Simulation summary

At the PBEsol level, Mg2Ga (0001) (space group P63/mmc, hexagonal) (film thickness 21.6 Å) shows an electron work function of 3.78 eV.
At the HSE06 level, NbRu3Ge2 (110) (space group P4/mmm, tetragonal) (film thickness 8.5 Å) shows an electron work function of 4.48 eV.
At the r²SCAN level, Ti5CrRh4 (110) (space group P4/mmm, tetragonal) (film thickness 6.3 Å) (remark: doubtful) shows an electron work function of 4.24 eV.
According to HSE06, Ir6CoGa5 (001) (space group Immm, orthorhombic) (film thickness 19.1 Å) (remark: doubtful) has an electron work function of 5.02 eV.
According to HSE06, Nb4SbSe8 (001) (space group F-43m, cubic) (film thickness 10.6 Å) has an electron work function of 5.02 eV.
According to optB88-vdW, HfIrGe (11-20) (space group P63mc, hexagonal) (film thickness 10.6 Å) (remark: doubtful: the cells may differ in a second way, such as a distortion that only some of them made, so their differences needn't come from the stated change) has an electron work function of 4.31 eV.
At the HISS level, a (100)-oriented film of MgY2S3 (parent-cubic {110} orientation, thickness of about 8 Å, with replacement of the outermost yttrium by lanthanum) shows an electron work function of 2.21 eV.
At the TM level, a freestanding sheet of HfZr2STe5 (space group Cm, monoclinic) (thickness of 2 layers) shows an electron work function of 4.92 eV.